{"compound": "Ti3CN2", "space_group": "P-3m1", "system": "Hf substituting for Ti (next to 3 C and 3 N), 1 in 12", "method": "TPSS", "remark": "doubtful: it includes the strain energy of another functional's geometry", "energy of substitution [eV]": 0.13}